{"formula": "an adlayer of Al(CH3) on Al-terminated Al3Ta(110)", "case": "1.4 nm² cell", "xc": "RPBE//rev-vdW-DF2", "remark": "not checked against measurements; at best metastable in rev-vdW-DF2", "mean formation energy per adsorbate at 12.9 per nm², against Al(s), CH4(g) and H2(g) [eV]": 1.46}